First-principles data

According to PW6B95-D3(BJ)//ωB97X-D3(BJ), the gas-phase oxidative addition WCp2 + HCl → WHCp2Cl (remark: the same calculation in ωB97M-V missed its lab check on activation energies; strong spin-orbit coupling is left out) has a singlet TS enthalpy relative to isolated reactants (T = 298 K) of 8.6 kJ mol⁻¹.

At the ωB97M-V level, the gas-phase reaction RhCp(chd) + NH3 → Rh(NH2)(chd) + CpH (chd: 1,3-cyclohexadiene) (remark: not checked against measurements; the saddle lies below the separated products; the barrier from the reactants' complex may be much higher) shows a single-step enthalpy barrier at 298 K from separated reactants of 169.4 kJ mol⁻¹, a one-step free-energy barrier at T = 298 K and p = 1 bar, measured from the isolated reactants of 215 kJ mol⁻¹, a one-step free-energy barrier at T = 500 K and p = 1 bar, measured from the isolated reactants of 246 kJ mol⁻¹, a one-step free-energy barrier at T = 700 K and p = 1 bar, measured from the isolated reactants of 278 kJ mol⁻¹ and an Eyring activation entropy of one step at 298 K and 1 bar, with separated reactants as reference of -152 J/(mol K).

At the ωB97M(2)//PBE0-D3(BJ) level, the gas-phase reaction CH3N(CH3)CHO → HN(CH3)2 + CO (remark: the same calculation in ωB97M-V missed its lab check on main-group barriers) shows a ΔH‡(298 K), single step of 336.8 kJ mol⁻¹.

According to r2SCAN-D4//PBE0-D3(BJ), the gas-phase reaction Te(NEt2)2 → Te(NHEt)(NEt2) + C2H4 (remark: not checked against measurements) has a one-step activation enthalpy at 298 K of 233.3 kJ mol⁻¹.

At the ωB97M-V//PBE0-D3(BJ) level, the gas-phase reaction B(NEt2)3 + NH3 → B(NH2)(NEt2)2 + HNEt2 (remark: not checked against measurements; the barrier from the reactants' complex may be much higher) shows a single-step enthalpy barrier at 298 K from separated reactants of 119.7 kJ mol⁻¹, a one-step free-energy barrier at T = 298 K and p = 1 bar, measured from the isolated reactants of 167 kJ mol⁻¹, a one-step free-energy barrier at T = 500 K and p = 1 bar, measured from the isolated reactants of 198 kJ mol⁻¹ and a one-step free-energy barrier at T = 700 K and p = 1 bar, measured from the isolated reactants of 227 kJ mol⁻¹.

At the r2SCAN-D4//PBE0-D3(BJ) level, the gas-phase reaction Sc(NMe2)3 → ScH(NMe2)2 + MeN=CH2 (remark: not checked against measurements; the saddle lies below the separated products) shows a one-step activation enthalpy at 298 K of 106.3 kJ mol⁻¹.

At the r2SCAN-D4//ωB97X-D3(BJ) (ωB97X-V for some structures) level, the gas-phase ligand-exchange reaction MoI4 + Si2H6 → MoHI3 + SiH3SiH2I (remark: not checked against measurements) shows a ΔH‡(298 K) relative to separated reactants on the triplet surface of 74.7 kJ mol⁻¹.

According to ωB97M(2)//PBE0-D3(BJ), the gas-phase reaction PH2(NH2) → PH + NH3 (remark: not checked against measurements; the products need a change of spin) has a one-step activation enthalpy at 298 K of 245.1 kJ mol⁻¹.